Computed values

## W4SSe7 (space group P3m1), +1.6% biaxial strain in the (0001) plane
rev-vdW-DF2 results
lattice constant a: 3.338 Å
c-axis lattice parameter: 25.83 Å
mass per unit volume: 8.798 g/cc
⟨dNN⟩: 2.536 Å
smallest first-neighbour distance of selenium: 2.552 Å
distance from Se to its farthest first-shell neighbor: 2.560 Å

## WTi3O8 (space group C2/m)
DFT-r2SCAN results
lattice constant a: 9.319 Å
unit-cell parameter b: 5.948 Å
c-axis lattice parameter: 4.654 Å
mass per unit volume: 5.863 g/cc
⟨dNN⟩: 1.970 Å
angle β between the conventional lattice vectors a and c: 90.82 deg

## ordered Cd₀.₅Zn₀.₅Te (space group P4/mmm, #123)
DFT-PBEsol results
lattice constant a: 4.127 Å
c-axis lattice parameter: 5.833 Å
mass per unit volume: 7.239 g/cc
⟨dNN⟩: 2.917 Å

## Li1 Mo2 O4 (space group Fd3̄m, #227)
DFT-PBEsol results
lattice constant a: 8.284 Å
mass per unit volume: 6.143 g/cc
⟨dNN⟩: 1.876 Å

## Cu7 In1 O4 (space group C2/m, #12), +0.75% (001) biaxial strain
DFT-r2SCAN results
lattice constant a: 6.431 Å
unit-cell parameter b: 6.043 Å
c-axis lattice parameter: 8.947 Å
mass per unit volume: 6.046 g/cc
⟨dNN⟩: 1.891 Å
smallest first-neighbour distance of oxygen: 1.827 Å

## Hf1 S3 Ta1 Te1 (space group P3m1, #156), external pressure of 0.5 GPa
r2SCAN+D3(BJ) results
lattice constant a: 3.550 Å
c-axis lattice parameter: 12.37 Å
mass per unit volume: 7.174 g/cc
⟨dNN⟩: 2.552 Å

## L10 NiFe
DFT-PBEsol results
lattice constant a: 2.467 Å
c-axis lattice parameter: 3.534 Å
mass per unit volume: 8.844 g/cc
⟨dNN⟩: 2.467 Å
smallest first-neighbour distance of iron: 2.467 Å
distance from Fe to its farthest first-shell neighbor: 2.483 Å
measured: a = 2.533, c = 3.582 Å (tetrataenite, X-ray diffraction); NiFe (tetrataenite, P4/mmm): density = 8.28 g/cm³

## Co1 Ni6 Pt1 Si8 (space group Pm, #6), external pressure of 10 GPa
DFT-PBEsol results
lattice constant a: 5.054 Å
unit-cell parameter b: 3.324 Å
c-axis lattice parameter: 11.04 Å
mass per unit volume: 7.440 g/cc
⟨dNN⟩: 2.247 Å
smallest first-neighbour distance of platinum: 2.340 Å